We ran SevenNet-l3i5 (machine-learned potential) on TiZrSi (P-62m, No. 189) and found that its heat of formation is -0.78 eV/atom.
We ran AM05 on LaZn2GaAl (Imm2) (-0.5% biaxial strain in the (001) plane) and found that its D(E) averaged from about 0.2 eV below to about 0.2 eV above E$_F$ is 0.284 states/eV per atom.
We ran PET-OMat-S (machine-learned potential) on Hg$_4$STe$_3$ (P3m1, No. 156) (remark: without LO-TO splitting) and found that its highest-frequency Γ mode without LO–TO splitting is 224 cm^-1.
When chloroform (P6$_3$, No. 173) (at 8 GPa) is calculated with B3PW91, the calculated energy gap is 6.62 eV.
When MnNi2 (P21/m) (+3% uniaxial strain along [100]) is calculated with HSE12s, the calculated energy gap is 0.00 eV.
We ran HSE on SrCu6As2 (P4/mmm) (remark: doubtful: it includes the strain energy of another functional's geometry) and found that its heat of formation is -0.34 eV/atom.
We ran HSE on Cr$_3$Hf$_2$Si (P6$_3$/mmc, No. 194) and found that its calculated energy gap is 0.00 eV.
We ran MACE-MPA-0 (machine-learned potential) on Co$_4$Mn$_2$SiGe (P4/mmm, No. 123) (+2% biaxial strain in the (001) plane, other dimensions held) and found that its total energy per atom referenced to zero strain is 11.26 meV atom⁻¹ and its mean in-plane stress σ$_∥$ (positive = tensile) is 7.553 GPa.